rev-vdW-DF2 gives ordered GeS₀.₅Se₀.₅ (Pmn2₁) (-1.2% biaxial strain in the (010) plane) (remark: doubtful) a reciprocal of the direction-averaged inverse hole effective mass of 0.259 mₑ.
MACE-MPA-0 (machine-learned potential) gives Cs4TiSnI12 (R-3m) a ΔHf of -1.20 eV per atom.
PET-OMat-S (machine-learned potential) gives Pb₃S₂Se (Immm) a volume of 28.1 A^3/atom.
GW (G0W0 from PBE) gives InGa₃SeS₃ (P3m1) a theoretical minimum direct band gap of 2.071 eV.